{"compound": "amorphous In-Zn mixed oxide with a molar In-to-Zn ratio of 2:1", "system": "O atom (bonded to 4 In at 2.08 to 2.28 Å), no defects, quench #2", "method": "r2SCAN with semicore states", "remark": "such values missed their lab check; a learned potential made the glass", "quadrupole coupling C_Q of ¹⁷O [MHz]": 3.07}
{"compound": "freestanding (010)-oriented HfO2 thin film 2 cation layers thick, cut from the ferroelectric orthorhombic Pca2_1 phase", "system": "without surface passivation, polar axis along [001]", "method": "HSE06 on r2SCAN+rVV10 geometries", "remark": "not checked against measurements; the k-mesh can miss a band edge", "ionisation energy (mean of both faces) [eV]": 8.27, "electron affinity (mean of both faces) [eV]": 3.20, "theoretical band gap (counting any surface states) [eV]": 5.07}
{"compound": "extra O atom on the surface of free-standing puckered monolayer GeSe", "method": "dielectric-dependent range-separated hybrid r2SCAN", "remark": "one charge is never the lowest in HSE06 (negative U); an unsure charge correction; such values missed their lab check", "transition level above valence band (-1/-2) [eV]": 1.56, "transition level below conduction band (-1/-2) [eV]": 1.10, "transition level relative to the vacuum level (-1/-2) [eV]": -3.96}
{"compound": "amorphous InGaZnO4 of low density (4.75 g/cm³)", "system": "O atom (bonded to 2 In and 1 Ga at 1.84 to 2.16 Å), defect-free, quenched sample 8", "method": "r2SCAN with semicore states", "remark": "such values missed their lab check; a learned potential made the glass", "quadrupole coupling C_Q of ¹⁷O [MHz]": 3.63}
{"compound": "amorphous In2O3", "system": "In atom (bonded to 6 O; 3.97 Å from the defect) at an O vacancy holding two H (charge 0; as two H on metals; the missing O was bonded to 4 In; nearest metals In at 2.0 Å, In at 2.2 Å, In at 2.3 Å, In at 2.6 Å and In at 3.7 Å)", "method": "LAK on r2SCAN geometries", "remark": "such values missed their lab check, which had only other elements; a learned potential made the glass", "quadrupole coupling C_Q of ¹¹⁵In [MHz]": -115}
{"compound": "SiO2 (amorphous, densified)", "system": "one H2O molecule", "method": "PBE0-D3(BJ) on r2SCAN+rVV10 geometries", "remark": "not checked against measurements; the glass is a bond-switching model; in some cells a lower path may be missing", "barrier to permeation (highest point of the easiest path through the glass, relative to the free gas, median over 5 cells) [eV]": 0.81, "barrier to diffusion (highest point of the easiest path through the glass, relative to the lowest site, median over 5 cells) [eV]": 1.16}
{"compound": "gas-phase dissociative electron attachment e⁻ + HfMe2 → HfMe + CH3⁻", "method": "r2SCAN-D4//ωB97X-D3(BJ)", "remark": "not checked against measurements; the spin-orbit correction may lower a closed shell slightly too much", "thermochemical threshold energy at 0 K [eV]": 3.14}
{"compound": "organosilicate glass (SiCOH) with CH2 as a quarter of its bridges (modelled as Si32C16O48H32)", "system": "reaction Si-O + NH3 → Si-NH2 + H-O of one molecule with one Si-O bond, at one 1.62 Å bond picked as typical, with the attacked Si bonded to 4 O, and the leaving O to 2 Si at an angle of 136° to the bond, at the transition state", "method": "r2SCAN+rVV10", "remark": "the glass is a bond-switching model", "imaginary wavenumber with the rest of the glass held still [cm-1]": 709, "distance from the attacked Si to the leaving O [Å]": 2.03, "distance from the attacked Si to the molecule's N [Å]": 1.86, "distance from the molecule's N to the transferred H [Å]": 1.35, "distance from the leaving O to the transferred H [Å]": 1.14}
{"compound": "Ir", "space_group": "Fm-3m", "system": "in compression along [100], other stresses relaxed", "method": "r2SCAN", "transverse strain (along [010], at 0.8% compressive strain) [%]": 0.2, "transverse strain (along [010], at 2% compressive strain) [%]": 0.6, "transverse strain (along [010], at 4% compressive strain) [%]": 1.3, "transverse strain (along [010], at 6% compressive strain) [%]": 2.0, "transverse strain (along [010], at 8% compressive strain) [%]": 2.9}
{"compound": "an O vacancy with added H and F near the interface of amorphous Al2O3 on bixbyite In2O3(001)", "system": "0.1 Å into the amorphous Al2O3 from interface 1", "method": "r2SCAN", "remark": "one site in one model; this method missed its lab check", "O-H bond length (charge state +2) [Å]": 0.987, "harmonic O-H stretch wavenumber (charge state +2) [cm-1]": 3231, "anharmonic O-H stretch wavenumber (charge state +2) [cm-1]": 2915, "harmonic O-D stretch wavenumber (charge state +2) [cm-1]": 2352, "anharmonic O-D stretch wavenumber (charge state +2) [cm-1]": 2186}
{"compound": "Cu", "space_group": "Fm-3m, No. 225", "system": "Cu-site W impurity at the edge dislocation (b = 1/2⟨110⟩), b = 1/2⟨110⟩, line direction ⟨112⟩, slip plane (111), defect spacing of 8.7 Å along the line", "method": "RPBE on PBEsol geometries", "remark": "the same calculation in r2SCAN missed its lab check", "binding energy to the dislocation (positive if they attract) [eV]": 0.09}
{"compound": "CH3Cl adsorbed on the (110) facet of Mo5Si3 with Si as the terminating layer", "method": "detailed balance with unit sticking on optB88-vdW//rev-vdW-DF2", "remark": "the same calculation in rev-vdW-DF2 missed its lab check on binding energies", "log10 of the desorption rate constant in s⁻¹ (200 °C)": 11.5, "log10 of the desorption rate constant in s⁻¹ (300 °C)": 12.1, "log10 of the desorption rate constant in s⁻¹ (400 °C)": 12.6}
{"compound": "electron attachment to an isolated MoCl(OH) molecule with dissociation into neutral MoCl and the OH⁻ anion", "method": "ωB97M-V//ωB97X-D3(BJ)", "remark": "not checked against measurements", "thermochemical threshold energy at 0 K [eV]": 2.33}
{"compound": "tetragonal (P42/nmc) ZrO2 with Mg on 3.12% of the cation sites and compensating vacancies on 1.56% of the O sites", "system": "clamped to the polar phase's (111) plane at +3% biaxial strain, in its own lowest orientation, one quasi-random Zr31MgO63 cell", "method": "r2SCAN+rVV10", "remark": "the tetragonal cell is distorted, and is tetragonal only on average", "effective coordination number of Mg": 4.7, "mean bond length of Mg [Å]": 2.036, "effective coordination number of Zr": 6.4, "mean bond length of Zr [Å]": 2.145, "effective coordination number of O": 3.3, "mean bond length of O [Å]": 2.143}
{"compound": "gaseous GeCpMe3", "system": "name: (cyclopentadienyl)trimethylgermane", "method": "ωB97X-D3(BJ)", "shortest Ge-C distance (center to ligand) [Å]": 1.952, "longest Ge-C distance (center to ligand) [Å]": 3.599, "smallest C-Ge-C angle [degrees]": 110, "largest C-Ge-C angle [degrees]": 111, "smallest C-Ge-Cp angle [degrees]": 86, "largest C-Ge-Cp angle [degrees]": 119}
{"compound": "gas-phase reaction [GaMe2(NEtMe)]2 → 2 GaMe2(NEtMe)", "method": "PBE0-D3(BJ)", "remark": "not checked against measurements", "dissociation enthalpy at 298 K [kJ/mol]": 182.1, "reaction entropy at 298 K and 1 bar [J/(mol K)]": 244}